1. Sr2Zn3InAl4 [C222]: HSE06 density of states within about 0.4 eV of the Fermi energy 0.281 states/eV per atom
2. MgHf3N4 [Pm-3m], neutral point defect V(N) (next to 4 Hf and 2 Mg), 32-atom cell: r²SCAN average outward displacement of the defect's nearest neighbors 0.061 Å, displacement d_max of the most displaced host atom 0.091 Å
3. GdCu2 [Fd-3m]: r²SCAN mean atomic volume 17.0 Å3/atom
4. Ag3Al (11-20) [P-6m2], 4.3 Å film: PBEsol vacuum work function 4.52 eV
5. Y7Rh3 [P6_3mc], point defect Lu(Y) (site 1 of 3), 1 in 28: vdW-DF2 density of states within about 0.4 eV of the Fermi energy 1.081 states/eV per atom
6. Zr2TaSnSe8 [Pm], two-dimensional crystal, 2 layers: MGGAC vacuum work function 5.60 eV
7. Pt6Ni5Zn (001) [Immm], 11.4 Å film: PBEsol density of states within about 0.2 eV of the Fermi energy 1.427 states/eV per atom, spin polarization P close to the Fermi level -39.68 %, maximum local spin moment 0.710 μ_B
8. Y8C3N [R-3m], point defect Hf(Y) (next to 2 C and 1 N), 3.12% Hf: HSE06 density of states within about 0.4 eV of the Fermi energy 0.496 states/eV per atom
9. Y4AlSe2 [P2_1/m], neutral point defect V(Al), 28-atom cell, from the pure elements: r2SCAN+SOC (remark: doubtful: it includes the strain energy of another functional's geometry) defect formation energy 1.83 eV
10. LaRh2Si2N [I4/mmm], (100) surface, 6.0 Å film: SOGGA density of states within about 0.2 eV of the Fermi energy 0.604 states/eV per atom
11. Mg11YCu [C2/m]: r²SCAN formation enthalpy -0.04 eV/atom
12. Ru2Ag3AuO10 [Pmm2]: vdW-DF-cx calculated bandgap energy 0.00 eV
13. Zr2FeIn [P4/mmm]: r²SCAN (remark: doubtful: it relaxed to a cell whose proportions differ from the given one's by over 8%) formation enthalpy -0.24 eV/atom
14. In4P3As [P-4m2], neutral point defect V(P) (site 1 of 2), 32-atom cell, from the pure elements: PBEsol (remark: doubtful) defect formation energy 2.47 eV
15. Pb7S6Se [R-3], neutral point defect V(S), 28-atom cell: HSE06 calculated largest eigenvalue gap in the neighborhood of the Fermi level 0.576 eV, calculated electronic gap between occupied and empty levels 0.576 eV
16. Mn2Rh3Sb (11-20) [P-3m1], 8.7 Å film: HSEsol total magnetic moment per atom 1.65 μB per atom